Computed values

RuRhAlSi(110) slab (F-43m), 8.3 Å thick by HSE06 → theoretical E_g 0.00 eV
Nb2Mo2O9N (P1), closely spaced dopants by HSE06 → electronic DOS in a window of about ±0.4 eV centered on the Fermi energy 0.138 states/eV per atom
Ca4Ag2ZnGa(11-20) slab (R-3m), 5.1 Å thick by WC (remark: doubtful: it includes the strain energy of another functional's geometry) → specific surface energy 0.82 J/m2
ordered Cd0.8Zn0.2Se0.4Te0.6 (Imm2) by HSE06 → volume 31.4 Å³/atom
Mo2Ru3Ni (P-6m2), (11-20) surface, 6.8 Å film by HSE06 → net spin moment 0.22 μB/atom
Ag2CuSnS4 (I-4), In incorporated on the Sn sublattice (In_Sn), 1 of 4 replaced by r2SCAN+D3(BJ)-ATM → substitution energy E_sub 0.07 eV
α-copper(II) orthovanadate, Ru incorporated on the Cu sublattice (Ru_Cu) (5-fold site), 1 of 6 replaced by r²SCAN → cell length a 5.152 Å, lattice constant b 5.235 Å, cell parameter along the c axis 6.499 Å, mean dopant-site bond length (CN = 5) 1.985 Å, relative change in volume per atom -3.020 %
Mg2AuGa2 (C2/m), Cu substituting for Au, 1 in 6 by GGA-PBEsol → substitution energy E_sub 0.86 eV